Calculated properties

Compound	System	Theory	Remark	Result
VPt on an InGaAs$_{2}$(001) substrate	-	r2SCAN with HSE06 band edges	this method failed its lab check	electron Schottky barrier 0.08 eV; hole Schottky barrier 0.44 eV
I4/mmm TiH2(101) on Fd-3m Si(100)	-	r2SCAN+rVV10	-	shortest film–substrate distance 2.20 Å; interface dipole Δ -0.63 eV
SrSi on a β-Ga$_{2}$O$_{3}$(001) substrate	-	r2SCAN meta-GGA	-	γ$_{int}$ -4.80 J m-2
Cu3Al on amorphous HfO2	-	r2SCAN meta-GGA	a learned potential made the glass; this method failed a lab check: effective work function on HfO₂	Φ$_{m}$,eff 3.856 eV
NiGe(101)/Ge(111) contact with As dopant atoms on interfacial Ge sites	1.79 x 10^14 cm^-2	HSE06 hybrid DFT	a lone dopant may differ; an idealized interface; the same calculation in r2SCAN failed its lab check	segregation energy from bulk Ge -1.37 eV; dopant energy at the interface relative to that in bulk NiGe -0.64 eV; solute partitioning energy from germanium into NiGe -0.73 eV
monoclinic AlGa$_{3}$N$_{4}$(010) [wurtzite (11-20)] covered by trigonal Cs$_{2}$PtC$_{2}$(10-10)	-	r2SCAN+rVV10 with HSE06 band edges	-	valence band offset of Cs$_{2}$PtC$_{2}$ with respect to AlGa$_{3}$N$_{4}$ 3.76 eV; conduction band offset of Cs$_{2}$PtC$_{2}$ with respect to AlGa$_{3}$N$_{4}$ 1.54 eV
AgGa/a-SiO$_{2}$ gate stack	-	r2SCAN meta-GGA	a learned potential made the glass	Φ$_{m}$,eff 4.102 eV; vacuum work function of the electrode cleaved from the insulator 4.287 eV; unrelaxed work of separation 0.064 J m-2
trigonal Co$_{2}$AlSi$_{2}$(01-11) grown on tetragonal BaNb$_{7}$O$_{9}$(001)	-	r2SCAN+rVV10	-	ideal work of separation 1.31 J m-2; shortest film–substrate distance 1.88 Å; work function difference (Co$_{2}$AlSi$_{2}$ minus BaNb$_{7}$O$_{9}$) 1.80 eV
Ga in place of Si at the interface of TiSi(001) on Si(111)	1.95×10¹⁴ per cm²	HSE06 hybrid DFT	an idealized interface; the same calculation in r2SCAN failed its lab check	n-type SBH modulation by the interfacial dopant, relative to the undoped contact 0.45 eV
film of a-In$_{0.8}$Mg$_{0.2}$O$_{1.4}$ on ML WSe$_{2}$	-	r2SCAN meta-GGA	a learned potential made the glass; this method failed its lab check	density of the insulating layer 6.201 g cm⁻³; insulator's high-frequency relative permittivity ε$_{∞}$ 4.276
tetragonal TiSb$_{2}$(110) contact on tetragonal LaOF(001)	-	r2SCAN+rVV10 with HSE06 band edges	this method failed a lab check: a barrier's change between two metals on one substrate	electron Schottky barrier 2.25 eV; hole Schottky barrier 4.14 eV
hexagonal Mo$_{2}$GaC(0001) grown on monoclinic ScTaO$_{4}$(110)	-	r2SCAN+rVV10	this method failed a lab check: work of separation	ideal work of separation 1.72 J m-2